First-principles data

crystal  symmetry  system  theory  remark  result
Sn<sub>2</sub>Pb<sub>8</sub>Se<sub>6</sub>TeS<sub>3</sub>  Pm, #6  -  DFT-PBEsol  -  alloy formation enthalpy from the R3m parent compounds Pb<sub>4</sub>SnSe<sub>3</sub>Te<sub>2</sub> and Pb<sub>4</sub>SnSe<sub>3</sub>S<sub>2</sub> 7.698 meV atom⁻¹
BaPdAlSi2  No. 119  (100) facet, 8.6 Å thick  DFT-PBEsol  -  theoretical energy gap 0.00 eV
Sc<sub>3</sub>Se  Pnma, #62  neutral scandium self-interstitial, 32-atom simulation cell  DFT-PBEsol  -  DOS near E<sub>F</sub> (about ±0.4 eV) 1.034 states/eV per atom
TaIrRh  P63/mmc  (10-10) surface, 7.6 Å film  vdW-DF2  -  DOS near E<sub>F</sub> (about ±0.2 eV) 0.735 states/eV per atom
Zn<sub>4</sub>SSe<sub>3</sub>  Amm2, #38  substitutional boron impurity at the zinc site (next to 4 Se), 1/16 substitution  WC  -  theoretical max. energy gap near E<sub>F</sub> 1.462 eV; theoretical energy gap between occupied and unoccupied states 0.000 eV
WMoNb<sub>2</sub>S<sub>6</sub>Se<sub>2</sub>  P1, #1  -  SevenNet-0 (machine-learned potential)  doubtful: it includes the strain energy of another functional's geometry  alloy formation enthalpy from the Cm parent compounds NbMoS<sub>3</sub>Se and NbWS<sub>3</sub>Se 0.516 meV atom⁻¹
Ca<sub>3</sub>Ba<sub>3</sub>As<sub>2</sub>P<sub>4</sub>  P-62m, #189  neutral arsenic self-interstitial, relative to the pure elements, supercell of 36 atoms  SevenNet-l3i5 (machine-learned potential)  -  E<sub>f</sub> 0.86 eV
GaMnB(1 1 0) surface  Cmmm, #65  8.3 Å slab  DFT-r2SCAN  -  average nearest-neighbor distance ⟨d<sub>NN</sub>⟩ 2.080 Å; slab thickness between the outermost nuclei 7.631 Å; shortest interatomic contact 1.732 Å
Sn<sub>4</sub>Cu<sub>6</sub>Ag<sub>5</sub>Ni  Pm, #6  neutral tin vacancy defect (next to 8 Ag and 4 Cu), relative to the pure elements, supercell of 32 atoms  DFT-PBEsol  -  E<sub>f</sub> 1.16 eV
HfCu<sub>2</sub>Se<sub>2</sub>Te  P-1, #2  substitutional phosphorus impurity at the selenium site (next to 3 Cu and 1 Hf), 1/8 substitution  PET-OMat-S (machine-learned potential)  -  substitution energy 1.42 eV
SrBaCl<sub>4</sub>(11-20) surface  R-3m, #166  10.0 Å slab  DFT-PBEsol  -  surface formation energy 0.27 J m-2
Al<sub>2</sub>AgCo  Fm-3m, #225  -  WC  -  theoretical energy gap 0.00 eV
Bi<sub>2</sub>MgO<sub>6</sub>(0 0 1) surface  P4<sub>2</sub>/mnm, #136  19.6 Å slab  DFT-PBEsol  -  surface formation energy 1.65 J m-2
HfIr2In  I4/mmm  (100) surface, 8.6 Å film  r²SCAN+D3(BJ)+SOC  doubtful: it includes the strain energy of another functional's geometry  surface formation energy 2.55 J m-2
Cu<sub>6</sub>Se<sub>3</sub>SCl<sub>4</sub>  R3, #146  -  MACE-MPA-0 (machine-learned potential)  -  polycrystalline transverse sound velocity 1.262 km/s; Debye characteristic temperature from elastic data 150.3 K
Bi<sub>2</sub>Cs<sub>4</sub>O<sub>5</sub>  Cm, #8  -  optB88-vdW  -  enthalpy of formation -1.58 eV/atom
LaNiGe2  Pnma  (001) surface, 10.5 Å film  DFT-r2SCAN  -  surface formation energy 1.23 J m-2
VTa<sub>2</sub>Si<sub>2</sub>  P4/mbm, #127  substitutional hafnium impurity at the vanadium site, 1/6 substitution  DFT-PBEsol  -  DOS near E<sub>F</sub> (about ±0.4 eV) 0.623 states/eV per atom
Sn<sub>2</sub>AuNi<sub>2</sub>  P3m1, #156  -  SevenNet-0 (machine-learned potential)  -  enthalpy of formation -0.22 eV/atom
PdRh<sub>8</sub>  I4/mmm, #139  neutral palladium-on-rhodium antisite defect (next to 2 Pd and 10 Rh), Rh-rich limit, 27-atom supercell  r²SCAN+D3(BJ)  -  E<sub>f</sub> -0.06 eV
VGeSb(1 0 0) surface  P4/nmm, #129  7.2 Å slab  DFT-PBEsol  -  surface formation energy 1.47 J m-2
Ti5Nb3C4  Cm  neutral Ti vacancy (site 1 of 4), 24-atom cell  DFT-PBEsol  -  DOS near E<sub>F</sub> (about ±0.4 eV) 0.622 states/eV per atom
Ra<sub>2</sub>TeF<sub>2</sub>  I4/mmm, #139  -  HLE16  doubtful  m<sub>e</sub>* 0.82 m_0
fluorite-type RaF<sub>2</sub>(1 1 0) surface  -  9.0 Å slab  TASK  -  E<sub>vac</sub> − E<sub>VBM</sub> 6.46 eV